At the DFT-r2SCAN level, tetragonal Ni14FeNb (P4/mmm) shows a formation enthalpy of -0.05 eV/atom.
According to DFT-r2SCAN, CaPd2Si2 (P4/nmm) has a Drude plasma frequency of 5.42 eV, a root-mean-square Fermi velocity of 7.01 ×10⁵ m/s, an interconnect figure of merit ρλ of 12.0 ×10⁻¹⁶ Ω m², a minimum plasma frequency of 3.93 eV, a ħω_p (max) of 6.03 eV and a figure of merit ρλ along the optimal transport axis of 9.34 ×10⁻¹⁶ Ω m².
At the r2SCAN+rVV10 level, NbRhTe2 (P21/c) shows a Rh 4d orbital occupancy per atom of 8.3, a centroid of the occupied Rh 4d PDOS (EF = 0) of -2.96 eV, a Nb 4d orbital occupancy per atom of 4.2, a centroid of the occupied Nb 4d PDOS (EF = 0) of -2.62 eV, a Te 5s orbital occupancy per atom of 1.8 and a centroid of the occupied Te 5s PDOS (EF = 0) of -11.60 eV.
According to DFT-r2SCAN, TiV2Re3 (P4/mmm) has a N(EF) including spin-orbit coupling of 0.48 per eV per atom.